DFT results

1. Pb7SiO16 (space group Immm): r2SCAN meta-GGA density 9.07 g/cm³, decomposition energy ΔEd (compound minus competing phases) 93 meV/atom, cohesive energy 4.04 eV atom⁻¹, total DOS at the Fermi energy 0.05 per eV per atom